| Compound | Space group | Case | Theory | Remark | Formation energy [eV] |
|---|---|---|---|---|---|
| HfZr3O8 | I-42m | neutral O vacancy (next to 1 Hf and 1 Zr), 24-atom cell, from the pure elements | WC | doubtful: it includes the strain energy of another functional's geometry | 6.3 |
| W2MoN3 | P-6m2, No. 187 | V_W^0, in-plane strain: +2% biaxial, plane: (0001), cell size: 24 atoms, μi = μi(pure element) | MACE-MPA-0 (machine-learned potential) | - | -0.4 |
| Li2AuGe | F-43m | neutral Li vacancy (next to 4 Ge and 4 Li), 32-atom cell, from the pure elements | PBE+D3(BJ) | doubtful: it includes the strain energy of another functional's geometry | 1.3 |
| Ti3MoAl8 | Imm2, No. 44 | B_i^0, 24-atom supercell, referenced to the pure elements | r2SCAN | doubtful: it includes the strain energy of another functional's geometry | 0.6 |
| monoclinic HfO2 | P2_1/c, No. 14 | V_Hf^0, 24-atom cell, O-rich growth conditions | PBE | doubtful | 5.7 |
| MnNiP2S6 | C2, No. 5 | V_S^0 (site 2 of 3), 30-atom supercell, referenced to the pure elements | PET-OMat-S (machine-learned potential) | doubtful: it includes the strain energy of another functional's geometry | 0.7 |
| GeSi2N4 | I-42d | neutral N vacancy, 28-atom cell, from the pure elements | LDA | doubtful: it includes the strain energy of another functional's geometry | 5.0 |
| In3PAsSb | Pm, No. 6 | P_In^0 (site 1 of 6), 24-atom supercell, referenced to the pure elements | LDA | doubtful: it includes the strain energy of another functional's geometry | 1.9 |
| MoS2 | - | V_Mo^0 in a sheet, 36-atom cell, S-rich growth conditions | PBEsol | doubtful: it includes the strain energy of another functional's geometry | 4.7 |
| Ag3Li3Ga2 | P-6m2 | neutral Ga vacancy (site 2 of 2), 24-atom cell, from the pure elements | SevenNet-0 (machine-learned potential) | - | 0.9 |
| Sn3GeO8 | Immm, No. 71 | V_Sn^0 (site 2 of 2), 24-atom supercell, referenced to the pure elements | PBEsol | - | 12.0 |
| θ-TaN | P-6m2 | neutral N interstitial, 36-atom cell, N-rich | PET-MAD-S 1.6 (machine-learned potential) | - | 4.1 |
| Co3NiGeSi3 | R3, No. 146 | V_Ge^0, 32-atom supercell, referenced to the pure elements | SevenNet-l3i5 (machine-learned potential) | - | 0.6 |
| beta-InSe | - | V_In^0, 32-atom cell, In-rich growth conditions | r2SCAN+D3(BJ) | - | 3.0 |
| β-Si3N4 | P6_3/m, No. 176 | H_i^0, 28-atom cell, N-rich growth conditions | MACE-MPA-0 (machine-learned potential) | - | 0.5 |
| Mg2SnGeO6 | R3 | neutral Mg-on-Ge antisite, 40-atom cell, from the pure elements | MACE-MPA-0 (machine-learned potential) | - | 1.3 |